When the Sn<sub>Mn</sub> defect in Ge<sub>2</sub>MnTe<sub>4</sub> (R-3m) (substitution level 1/4) is calculated with PBEsol+DMFT, the largest paramagnetic-state d-shell local moment at long times is 3.658 μB and the maximum equal-time d-shell moment is 3.801 μB.

When the S<sub>O</sub> defect (1-fold site) in BaTiV<sub>2</sub>O<sub>8</sub> (P-3m1) (substitution level 1/24) is calculated with r2SCAN+D3(BJ)-ATM, the substitutional energy is 2.0 eV.

When the Na<sub>Sr</sub> defect (next to 4 Ag and 3 Ga) in Sr<sub>2</sub>AgGa (P2<sub>1</sub>/m) (substitution level 1/16) is calculated with HSE06 hybrid DFT, the N(E) within ~0.4 eV of E<sub>F</sub> is 0.550 states/eV per atom.

We ran r2SCAN meta-GGA on the neutral V<sub>Ga</sub> defect (site 5 of 6) in InGa<sub>6</sub>As<sub>7</sub> (Cm) (42-atom host supercell) (remark: doubtful: the moment doesn't fit the electron count, so bands are partly filled on this k-mesh) and found that its net spin magnetization integrated over the cell is 1.667 μB and its largest single-site spin moment (m<sub>max</sub>) is 0.229 μB.

When a neutral As interstitial in BaVAsO6 (P312) (27-atom cell) is calculated with DFT (PBEsol), the net spin magnetization integrated over the cell is 3 μB and the largest single-site spin moment (m<sub>max</sub>) is 0.731 μB.

We ran r2SCAN+rVV10 on Co2NiAl5 (I4mm) and found that its volume is 12 Å^3/atom.

We ran PET-OMat-S (machine-learned potential) on the neutral v<sub>Pt</sub> defect (next to 6 Se) in a sheet of VPt<sub>2</sub>SSe<sub>5</sub> (supercell size: 27 atoms, reference: pure elements) and found that its energy of formation is 2.1 eV.

We ran PET-OMat-S+D3(BJ) (machine-learned potential) on HgIn4Sb4Se (Cm) (remark: doubtful) and found that its volume is 34 Å^3/atom.

When the neutral H<sub>i</sub> defect in FrYPo<sub>2</sub> (P6<sub>3</sub>/mmc) (32-atom host supercell) is calculated with HSE06 hybrid DFT (remark: doubtful), the net spin magnetization integrated over the cell is 0.500 μB and the largest single-site spin moment (m<sub>max</sub>) is 0.081 μB.

We ran SCAN on Ga7P4AsSb2 (Cm) and found that its calculated maximum gap around the Fermi energy is 0.540 eV and its calculated E<sub>LUMO</sub> − E<sub>HOMO</sub> is 0.540 eV.

When IrNi<sub>6</sub>Cu<sub>3</sub>Ag<sub>2</sub> (Immm) is calculated with r2SCAN meta-GGA, the total magnetic moment per atom is 0.3 μB/atom.

When the (100) LaTaGe surface (P4/nmm) (thickness t = 10.1 Å) is calculated with DFT (PBEsol), the surface energy is 1.7 J m-2.

When the (100) GeS<sub>2</sub> surface (Fdd2) (thickness t = 6.4 Å) is calculated with HSE06 hybrid DFT, the calculated minimum direct band gap is 2.346 eV.

We ran r2SCAN+D3(BJ) on the Ta<sub>Ga</sub> defect in zinc-blende GaAs (substitution level 1/16) (remark: doubtful: it includes the strain energy of another functional's geometry) and found that its substitutional energy is 2.4 eV.

We ran HSE06 hybrid DFT on the neutral Nb<sub>Ti</sub> defect in TiNb<sub>3</sub>CN<sub>3</sub> (Pm-3m) (supercell size: 32 atoms, reference: pure elements) (remark: doubtful: it includes the strain energy of another functional's geometry) and found that its energy of formation is 1.3 eV.

When the Ge<sub>Al</sub> defect (next to 6 Al, 2 Pt and 6 Rh) in Rh<sub>5</sub>PtAl<sub>6</sub> (C2/m) (substitution level 1/18) is calculated with r2SCAN meta-GGA, the a-axis length is 4.126 Å, the b lattice parameter is 12.36 Å, the c lattice constant is 6.341 Å, the average bond length at the dopant site (14 nearest neighbors) is 2.780 Å and the change in cell volume per atom is 0.371 %.

When the neutral Au<sub>Zr</sub> defect in Zr<sub>3</sub>PtNiAuZn<sub>3</sub> (P3) (supercell size: 27 atoms, reference: pure elements) is calculated with DFT-LDA (remark: doubtful: it includes the strain energy of another functional's geometry), the energy of formation is 1.8 eV.

When Pd<sub>2</sub>Ge (P31m) is calculated with r2SCAN meta-GGA, the a-axis length is 6.692 Å and the c lattice constant is 3.489 Å.

When the neutral V<sub>N</sub> defect (site 2 of 4) in Zr<sub>8</sub>N<sub>7</sub> (C2/m) (supercell of 30 atoms, under zirconium-rich conditions) is calculated with HSE06 hybrid DFT (remark: doubtful: it includes the strain energy of another functional's geometry), the energy of formation is -0.3 eV.

When the (010) CsK<sub>2</sub>Br<sub>3</sub> surface (Immm) (thickness t = 13.7 Å) is calculated with r2SCAN+D4, the E<sub>vac</sub> − E<sub>CBM</sub> is 1.0 eV.

We ran DFT (PBEsol) on the (11-20) surface of Li6AsSb (P-6m2) (9.0 Å film) and found that its average nearest-neighbor distance is 2.575 Å, its film thickness (nucleus to nucleus) is 7.243 Å and its minimum atomic pair distance r<sub>min</sub> is 2.461 Å.

We ran mBEEF on Nb<sub>4</sub>TaIr<sub>11</sub> (P4/mmm) (dopant pair: middle) (remark: doubtful: it includes the strain energy of another functional's geometry) and found that its pair association energy (negative favors association) is -0.339 eV.

We ran DFT (PBEsol) on ordered K<sub>1.5</sub>Na<sub>0.5</sub>O (P-3m1) (remark: doubtful) and found that its volume is 27 Å^3/atom.

We ran r2SCAN meta-GGA on the (100) Ti<sub>2</sub>Ni<sub>2</sub>Al surface (P4/mbm) (thickness t = 10.1 Å) and found that its average nearest-neighbor distance is 2.459 Å, its film thickness (nucleus to nucleus) is 8.692 Å and its minimum atomic pair distance r<sub>min</sub> is 2.375 Å.